At the DFT-r2SCAN level, LaCoNi₂ (R-3m, No. 166) shows a partial DOS of La 5d states at EF per eV and La atom of 0.66, a partial DOS of La 4f states at EF per eV and La atom of 0.045, a partial DOS of Co 3d states at EF per eV and Co atom of 0.53 and a partial DOS of Ni 3d states at EF per eV and Ni atom of 0.37.
According to DFT-r2SCAN, Zr2CuGe4 (Cmcm) has a D(EF) of 0.27 per eV per atom.
According to DFT-r2SCAN, Tl₂HAsO₄ (P1, No. 1) has a shortest H–O bond length of 1.02 angstrom, a shortest As–O bond length of 1.67 angstrom and a shortest Tl–O bond length of 2.53 angstrom.
According to r2SCAN+rVV10, HgBr (mercurous bromide) (I4/mmm, No. 139) has an electron effective mass of 0.36 m₀.
According to DFT-r2SCAN, Ca3GeO (Pnma) has an electron effective mass for density of states calculations of 0.35 m₀, an effective DOS Nc (T = 300 K) of 5.2e+18 cm⁻³, an energy separation to the next conduction band of 0.01 eV, a hole eff. mass of 0.17 m₀, a mh* (DOS) of 0.34 m₀ and a valence band effective density of states Nv at 300 K of 5e+18 cm⁻³.
At the DFT-r2SCAN level, Mg₆Rh₂Cu (P-3m1, No. 164) shows a shortest Mg–Cu bond length of 2.53 angstrom and a shortest Mg–Rh bond length of 2.67 angstrom.
According to DFT-r2SCAN, BaSeO₄ (barium selenate) (P2₁/c, No. 14) has an effective mass of holes along c* of 7.2 m₀, an effective hole mass parallel to b of 7.7 m₀ and a m*h,a of 12 m₀.
At the DFT-HSE06 level, CaEuCd2Pb2 (P3m1) shows a theoretical energy gap of 0.0 eV.